Simulation summary

| Compound | System | Functional | Remark | Result |
|---|---|---|---|---|
| Ge(001)-(2×1) with no spectator adsorbates around the reaction site | reaction SiH2* → SiH* + H* (decomposition of an adsorbed fragment; the group's H moves to a surface Ge atom that is bonded to its site) bridging neighbouring atoms of two dimers in one row (Ge and Sn), 2.56 nm² cell | RPBE//r²SCAN+rVV10 | r2SCAN+rVV10 missed its lab check on barriers; other bonds change too; the surface rearranged as it relaxed | reverse barrier 0.14 eV |
| (111)-oriented silicon in which every top surface atom carries one H atom | etch step (*Si)Si(OH)3 + H2O(g) + NH3(g) → *SiH + NH3(g) + Si(OH)4(g) (H2O breaking the last Si-Si back bond, with NH3 as the proton's relay; once the site has reacted with 2 H2O), 1.15 nm² cell | HSE06-D3(BJ)//r²SCAN+rVV10 | r2SCAN+rVV10 missed its lab check on barriers; a higher saddle may lie on the way; may include the relief of strain in an etched pit | energy barrier for the back reaction from the adsorbed product complex 1.71 eV |
| threefold-coordinated Si with two O and one Si neighbours and an unpaired dangling bond, near the SiO2/Si(110) interface | 1.4 Å into the amorphous SiO2 from interface 1, total charge 0, reaction: Si• + H2O → Si-OH + H | LC-ωPBE | one path at one site in one model; the released atom ends up bonded, not free; an end point may not be fully relaxed; more than one step, with one saddle converged; not checked against measurements | reverse barrier 1.13 eV |
| unmodified (001) face of monoclinic-phase HfO2 | etch step *Hf + *OH + HBr(g) → *Hf-Br + H2O(g) (HBr turning OH into H2O; once the site has reacted with 1 HBr), 1.06 nm² cell | HSE06-D3(BJ)//r²SCAN+rVV10 | not checked against measurements; a higher saddle may lie on the way; a lower path may exist; the reference surface relaxed to a lower form; the saddle covers only a later part of the step; the saddle covers only part of the step; the surface is metastable, as it has a lower form | energy barrier of the back reaction from the adsorbed products 0.42 eV |
| Si dangling bond with one Ge, one O and one Si neighbour near the interface of HfO2/SiO2 on (001)-oriented Si0.75Ge0.25 strained to Si | 0.6 Å into the Si0.75Ge0.25 from interface 1, the upper (001) face of Si0.75Ge0.25 against SiO2, total charge 0, reaction: Si-H → H in one of that atom's back bonds | RPBE | one path at one site in one model; the end is hardly a minimum; the same calculation in HSE06 missed its lab check | reverse barrier 0.01 eV; reaction energy 1.99 eV |
| vacant O site near the junction of Si4O5N2 with the (001) surface of Si | 4.7 Å into the amorphous Si4O5N2 from interface 1, total charge +1, reaction: among the atoms of Si-H-Si, a step that breaks Si-H and forms N-H | r2SCAN meta-GGA | one path at one site in one model; a more direct path may be much lower; the products have a lower arrangement; not checked against measurements | reverse barrier 1.02 eV |
| an O vacancy near the interface of amorphous SiO2 on amorphous InGaZnO4 (model 2) | 2.1 Å into the amorphous InGaZnO4 from interface 2, total charge +1, reaction: H in the O vacancy → the vacancy + H on a nearby anion | r2SCAN meta-GGA | one path at one site in one model; an end point may not be fully relaxed; may include a change elsewhere in the stack; the end differs between HSE06 and r2SCAN; not checked against measurements | reverse barrier 0.63 eV |
| regular Si-O bond near the interface of SiO2 on Si0.75Ge0.25(001) strained to Si | 0.6 Å into the Si0.75Ge0.25 from interface 1, total charge 0, reaction: Si-O + H2O → Si-OH + H-O | r²SCAN+rVV10 | one path at one site in one model; the products have a lower arrangement; not checked against measurements | reverse barrier 0.21 eV; reaction energy 1.44 eV |
| β-Si3N4(0001) terminated with 6.0 NH2 and 6.0 NH groups per nm² | reaction N-H* + N-Si(SiCl3)Cl2* → (N)2Si(SiCl3)Cl* + HCl (later ligand exchange; following N-H* + Si2Cl6 → N-Si(SiCl3)Cl2* + HCl; the grafted Si is bonded to one NH of the surface; SiCl3 = trichlorosilyl), 1.50 nm² cell | rev-vdW-DF2//r²SCAN+rVV10 | r2SCAN+rVV10 missed its lab check on barriers; may be largely strain; other bonds change too; the saddle may be that of another motion | reverse barrier height with respect to the products in their adsorbed state 0.81 eV; Ea,overall incl. desorption (largest energy increase from any state to a later one) 1.76 eV |
| regular Ga-O bonding site near the all-amorphous interface of Al2O3 on InGaZn4O7 | 0.3 Å into the amorphous InGaZn4O7 from interface 1, total charge 0, reaction: Ga-O + H2 → Ga-H + H-O | r²SCAN+rVV10 | one path at one site in one model; an end point may not be fully relaxed; the products have a lower arrangement; not checked against measurements | reverse barrier 0.29 eV; reaction energy 0.69 eV |
| strained Si0.5Ge0.5(001)-(2×1):H, lattice-matched in plane to Si (−2.0%), with the reaction site excluded from the H coverage | reaction Ge2H6(g) → GeH3* + GeH3* (dissociative adsorption) at the two atoms of one dimer (bare Ge and bare Ge), 2.36 nm² cell | HSE06-D3(BJ)//r²SCAN+rVV10 with a ωB97M-V cluster correction | r2SCAN+rVV10 missed its lab check on barriers; one random arrangement of the alloy; other bonds change too; the product isn't quite the equation's | reverse barrier 1.43 eV |
| strained Si0.75Ge0.25(001)-(2×1):H, lattice-matched in plane to Si (−1.0%), with the reaction site excluded from the H coverage | reaction Ge2H6(g) → GeH3* + GeH3* (dissociative adsorption) at the two atoms of one dimer (bare Ge and bare Ge), 2.36 nm² cell | RPBE//r²SCAN+rVV10 | r2SCAN+rVV10 missed its lab check on barriers; one random arrangement of the alloy; other bonds change too; the product isn't quite the equation's | reverse barrier 0.83 eV |
| near-interface oxygen vacancy in a-HfO2/a-InGa3Zn2O8 | 6.3 Å into the amorphous InGa3Zn2O8 from interface 1, total charge 0, reaction: the O vacancy + H2 → 2 H on its cations | HISS | one path at one site in one model; an end point may not be fully relaxed; not checked against measurements | reverse barrier 1.65 eV |
| near-interface oxygen vacancy in a-Al2O3/a-InGaZnO4 | 1.2 Å into the amorphous Al2O3 from interface 1, total charge +1, reaction: H in the O vacancy → the vacancy + H on a nearby anion | HSE06 hybrid DFT | one path at one site in one model; the products have a lower arrangement; not checked against measurements | reverse barrier 0.94 eV |
| threefold-coordinated Ge atom with one dangling bond and three Ge neighbours, near the interface between HfO2 and Ge(001) | 0.7 Å into the Ge from interface 2, the lower (001) face of Ge against HfO2, total charge 0, reaction: Ge• + H2 → Ge-H + H | HISS | one path at one site in one model; the released atom ends up bonded, not free; an end point may not be fully relaxed; may include a change elsewhere in the stack; more than one step, with one saddle converged; not checked against measurements | reverse barrier 0.65 eV |
| SiO2(101) (α-cristobalite) with a surface hydroxyl density of 4.9 nm⁻² in the form of single silanols | etch step (*NH)3SiF + HCl(g) → (*NH)2SiClF + *NH2 (HCl breaking the Si-N back bond; NH in place of three of the site's O neighbours), 1.63 nm² cell | r²SCAN+rVV10 | this method missed its lab check on barriers; a higher saddle may lie on the way; the saddle covers only a later part of the step; the saddle covers only part of the step | energy barrier of the back reaction from an intermediate 0.23 eV |